crystal  space group  case  functional  result  measured
VWRu2Ni4Si10  C2  -  hybrid DFT (HSE06)  N(E) within ~0.4 eV of EF 0.168 states/eV per atom  -
Ni3CuInBi  P-6m2  -  PET-OMat-S (machine-learned potential)  formation enthalpy 0.17 eV atom⁻¹  -
Hf2OCl5  I4/mmm  ε_biax = -1% in the (001) plane  PET-OMat-S (machine-learned potential)  mean atomic volume 27.3 Å3/atom  -
Cu5Ag4  I4/m  -  DFT (PBEsol)  N(E) within ~0.2 eV of EF 0.319 states/eV per atom  -
C22H12Te4  P-1  -  PBEsol+D3(BJ)  calculated energy gap 0.75 eV  -
Hf2Co2Zn  P4/mbm  -  DFT (r2SCAN)  cell parameter a 6.911 Å; unit-cell parameter c 3.199 Å; mass density 11.74 g/cm3; mean nearest-neighbour distance 2.559 Å  -
Cd3HgTe4  Fmm2  -  M06-SX  calculated Eg (direct) 1.159 eV  Cd0.75Hg0.25Te (alloy, F-43m): optical gap 1.15 eV (film, electrodeposited as x = 0.72, annealed at 300 C with Hg loss, optical absorption)
Ta2Re  I4/mmm  -  r2SCAN+rVV10  N(E) within ~0.2 eV of EF 0.331 states/eV per atom; average vF 7.730 10⁵ m/s  -